DFT results

HSE06+D3(BJ) gives an O dangling bond (backed by two Al) near the interface of amorphous Al2O3 on monolayer MoS2 (2.0 Å into the amorphous Al2O3 from interface 2) (remark: one site in one model; shallow levels aren't counted; the defect moves or rebonds away from this site) a stable charge with the Fermi level at the VBM of monolayer MoS2 of 1 e and a stable charge with the Fermi level at the CBM of monolayer MoS2 of -1 e.
HSE06+D3(BJ) predicts that an S vacancy near the interface of a-SiO2 on ML MoS2 (distance to interface 1 = 1.5 Å, in 1L-MoS2) (remark: one site in one model; shallow levels aren't counted; includes a wider rearrangement of the stack; a broken-symmetry spin state) has a stable charge with the Fermi level at the VBM of monolayer MoS2 of 0.00 e and a stable charge with the Fermi level at the CBM of monolayer MoS2 of -1 e.